KNiAl2(PO4)3·2H2O (C2/c) by r2SCAN+U -> mass per unit volume 2.88 g/cc, decomposition energy (negative if stable) -4 meV atom⁻¹ [observed: KNi(H2O)2Al2(PO4)3 (monoclinic): density 2.865 g/cm³ (single crystal, calculated from X-ray cell)]
VO2(M1) (P21/c) by r2SCAN+U+rVV10 -> mass per unit volume 4.68 g/cc [observed: density 4.65 g/cm³]
AlSi3 (Imma) by r2SCAN -> mass per unit volume 2.41 g/cc, decomposition energy (negative if stable) 26 meV atom⁻¹, atomization energy per atom 4.37 eV per atom, D(EF) 0.10 per eV per atom
Cu5O4 (P2/m) by r2SCAN+U -> mass per unit volume 6.45 g/cc, decomposition energy (negative if stable) 43 meV atom⁻¹
Ir4B (Pm) by r2SCAN -> mass per unit volume 19.67 g/cc, decomposition energy (negative if stable) 213 meV atom⁻¹, atomization energy per atom 6.85 eV per atom, D(EF) 1.01 per eV per atom
Ho2CrO2S4 (P21/c) by r2SCAN+rVV10 -> mass per unit volume 6.21 g/cc, decomposition energy (negative if stable) 61 meV atom⁻¹, D(EF) 0.07 per eV per atom
Sr2La2Fe8Ge3Si5 (P4mm) by r2SCAN -> mass per unit volume 5.86 g/cc, decomposition energy (negative if stable) 106 meV atom⁻¹, atomization energy per atom 4.56 eV per atom, D(EF) 0.40 per eV per atom
In2CrO3 (P-3) by r2SCAN+U -> mass per unit volume 6.41 g/cc, decomposition energy (negative if stable) 63 meV atom⁻¹, D(EF) 0.08 per eV per atom